Computed values

ωB97X-D3(BJ) run on gaseous Al(MeCp)Me, name: methyl(methylcyclopentadienyl)aluminium finished: q_Hirshfeld(Al) = 0.27 e, Hirshfeld charge of the methylcyclopentadienyl group = -0.07 e, charge on the methyl ligand from Hirshfeld population analysis = -0.20 e, Al Hirshfeld spin population = 0.68, Hirshfeld spin population (Nα − Nβ) of the CpMe moiety = 0.15, CH3 spin population (Hirshfeld) = 0.17
ωB97X-D3(BJ) run on gaseous Al(O)Me, name: methyloxoaluminium finished: q_Hirshfeld(Al) = 0.69 e, q_Hirshfeld(O) = -0.61 e, charge on the methyl ligand from Hirshfeld population analysis = -0.08 e
ωB97X-D3(BJ) run on gaseous AlCpCl2⁻, doublet, rearranged, anion of: dichloro(cyclopentadienyl)aluminium finished: q_Hirshfeld(Al) = 0.21 e, Hirshfeld atomic charge of each Cl = -0.36 e, Al Hirshfeld spin population = 0.72, Hirshfeld atomic spin population of each Cl = 0.07
ωB97X-D3(BJ) run on gaseous AlH3(NCMe)⁻, doublet, anion of: (acetonitrile)trihydridoaluminium finished: q_Hirshfeld(Al) = 0.20 e, Hirshfeld charge per terminal H on the central Al atom = -0.24 e, Hirshfeld charge on the acetonitrile ligand = -0.48 e, Al Hirshfeld spin population = 0.05, Hirshfeld ρs per terminal H at the central Al = 0.01, Hirshfeld spin population on the acetonitrile ligand = 0.94
ωB97X-D3(BJ) run on gaseous AlH(nPr), name: hydrido(propyl)aluminium finished: q_Hirshfeld(Al) = 0.32 e, Hirshfeld charge on the terminal H atom bonded to the central Al = -0.17 e, Hirshfeld charge on the propyl ligand = -0.16 e, Al Hirshfeld spin population = 0.79, Hirshfeld spin population of the monatomic H ligand on the central Al = 0.08, Hirshfeld spin population on the propyl ligand = 0.13
ωB97X-D3(BJ) run on gaseous AlCl2(OCH2CF3)⁺, doublet, cation of: dichloro(2,2,2-trifluoroethoxo)aluminium finished: q_Hirshfeld(Al) = 0.57 e, Hirshfeld atomic charge of each Cl = -0.10 e, Hirshfeld charge on the 2,2,2-trifluoroethoxo ligand = 0.62 e, Al Hirshfeld spin population = 0.01, Hirshfeld atomic spin population of each Cl = 0.03, Hirshfeld spin population on the 2,2,2-trifluoroethoxo ligand = 0.92
ωB97X-D3(BJ) run on gaseous Al(allyl)Me2⁺, doublet, cation of: (allyl)dimethylaluminium finished: q_Hirshfeld(Al) = 0.65 e, Hirshfeld charge of the allyl group = 0.50 e, Hirshfeld partial charge on each Me ligand = -0.08 e, Al Hirshfeld spin population = 0.10, Hirshfeld spin population on the allyl ligand = 0.89, Hirshfeld spin on each CH₃ ligand = 0
ωB97X-D3(BJ) run on gaseous AlHEt2⁻, doublet, anion of: diethylhydridoaluminium (remark: the ion is at best metastable) finished: q_Hirshfeld(Al) = 0.01 e, Hirshfeld charge on the terminal H atom bonded to the central Al = -0.24 e, Hirshfeld charge q(Et) of each ethyl ligand = -0.39 e, Al Hirshfeld spin population = 0.76, Hirshfeld spin population of the monatomic H ligand on the central Al = 0.04, Hirshfeld spin population on each ethyl ligand = 0.1
ωB97X-D3(BJ) run on gaseous Al(nPr)Cl⁺, singlet, cation of: chloro(propyl)aluminium finished: q_Hirshfeld(Al) = 0.77 e, Hirshfeld charge on the propyl ligand = 0.30 e, q_Hirshfeld(Cl) = -0.07 e
ωB97X-D3(BJ) run on gaseous AlMeEt⁺, singlet, cation of: ethyl(methyl)aluminium finished: q_Hirshfeld(Al) = 0.94 e, charge on the methyl ligand from Hirshfeld population analysis = 0.01 e, net Hirshfeld charge on the Et ligand = 0.05 e
ωB97X-D3(BJ) run on gaseous AlMe2(dmae), name: (2-dimethylaminoethoxo)dimethylaluminium finished: q_Hirshfeld(Al) = 0.46 e, Hirshfeld partial charge on each Me ligand = -0.24 e, Hirshfeld charge on the 2-dimethylaminoethoxo ligand = 0.00 e
ωB97X-D3(BJ) run on gaseous AlMe(NiPr2)⁺, singlet, cation of: (diisopropylamido)(methyl)aluminium finished: q_Hirshfeld(Al) = 0.73 e, charge on the methyl ligand from Hirshfeld population analysis = -0.01 e, Hirshfeld charge on the diisopropylamido ligand = 0.28 e
ωB97X-D3(BJ) run on gaseous Al(acac)3⁻, doublet, anion of: tris(acetylacetonato)aluminium finished: q_Hirshfeld(Al) = 0.53 e, least positive Hirshfeld charge on one acetylacetonato ligand = -0.92 e, most positive Hirshfeld charge on one acetylacetonato ligand = -0.31 e, Al Hirshfeld spin population = 0.02, lowest Hirshfeld spin population on one acetylacetonato ligand = 0.01, highest Hirshfeld spin population on one acetylacetonato ligand = 0.97
ωB97X-D3(BJ) run on gaseous AlMe(iPr)⁺, singlet, cation of: isopropyl(methyl)aluminium finished: q_Hirshfeld(Al) = 0.91 e, charge on the methyl ligand from Hirshfeld population analysis = 0.00 e, net Hirshfeld charge on the isopropyl fragment = 0.08 e
ωB97X-D3(BJ) run on gaseous AlBrI2⁻, doublet, anion of: bromodiiodoaluminium finished: q_Hirshfeld(Al) = 0.04 e, q_Hirshfeld(Br) = -0.35 e, Hirshfeld atomic charge of each I = -0.35 e, Al Hirshfeld spin population = 0.68, Br Hirshfeld spin population = 0.09, Hirshfeld atomic spin population of each I = 0.11
ωB97X-D3(BJ) run on gaseous AlMe2(NiPr2)⁻, doublet, anion of: (diisopropylamido)dimethylaluminium (remark: the ion is at best metastable) finished: q_Hirshfeld(Al) = 0.10 e, Hirshfeld partial charge on each Me ligand = -0.34 e, Hirshfeld charge on the diisopropylamido ligand = -0.43 e, Al Hirshfeld spin population = 0.69, Hirshfeld spin on each CH₃ ligand = 0.09, Hirshfeld spin population on the diisopropylamido ligand = 0.13
ωB97X-D3(BJ) run on gaseous AlCpCl, name: chloro(cyclopentadienyl)aluminium finished: q_Hirshfeld(Al) = 0.34 e, Hirshfeld (stockholder) charge of coordinated cyclopentadienyl = -0.07 e, q_Hirshfeld(Cl) = -0.27 e, Al Hirshfeld spin population = 0.70, Hirshfeld spin on Cp = 0.17, Cl Hirshfeld spin population = 0.13
ωB97X-D3(BJ) run on gaseous Al(iPr)Cl2⁻, doublet, anion of: dichloro(isopropyl)aluminium finished: q_Hirshfeld(Al) = 0.11 e, net Hirshfeld charge on the isopropyl fragment = -0.38 e, Hirshfeld atomic charge of each Cl = -0.37 e, Al Hirshfeld spin population = 0.74, Hirshfeld spin population on the isopropyl ligand = 0.12, Hirshfeld atomic spin population of each Cl = 0.07
ωB97X-D3(BJ) run on gaseous AlMe(dmae)⁺, singlet, cation of: (2-dimethylaminoethoxo)(methyl)aluminium finished: q_Hirshfeld(Al) = 0.73 e, charge on the methyl ligand from Hirshfeld population analysis = -0.05 e, Hirshfeld charge on the 2-dimethylaminoethoxo ligand = 0.32 e
ωB97X-D3(BJ) run on gaseous Al(SH)⁺, doublet, cation of: (sulfanyl)aluminium finished: q_Hirshfeld(Al) = 0.87 e, sum of Hirshfeld atomic charges over the SH fragment = 0.13 e, Al Hirshfeld spin population = 0.74, Hirshfeld spin population on the sulfanyl ligand = 0.26
ωB97X-D3(BJ) run on gaseous AlH(vinyl), name: hydrido(vinyl)aluminium finished: q_Hirshfeld(Al) = 0.35 e, Hirshfeld charge on the terminal H atom bonded to the central Al = -0.16 e, q_Hirshfeld(vinyl) = -0.19 e, Al Hirshfeld spin population = 0.81, Hirshfeld spin population of the monatomic H ligand on the central Al = 0.09, Hirshfeld spin on the vinyl (C2H3) fragment = 0.10
ωB97X-D3(BJ) run on gaseous AlMe2Cl, name: chlorodimethylaluminium (DMAC) finished: q_Hirshfeld(Al) = 0.58 e, Hirshfeld partial charge on each Me ligand = -0.17 e, q_Hirshfeld(Cl) = -0.24 e